Be12BC7 (R-3) / r²SCAN / atomic volume 7 Å3/atom